Compound, Space group, Case, Theory, Result
SnGeO4(0 1 0) slab, Cmmm, 6.6 Å slab, HSE06@PBE, electron affinity 6.2 eV
CaMg2Sb2, -, "(0001)-oriented slab, ~8 Å thick", HSE06@PBE, calculated smallest direct gap 2.316 eV
GaSe(10-10) slab, P63/mmc, 6.5 Å slab, MACE-MPA-0 (machine-learned potential), surface energy 0.2 J/m2
monoclinic InGaO3(0 0 1) slab, -, 11.8 Å slab, RPBE, electron affinity 5.6 eV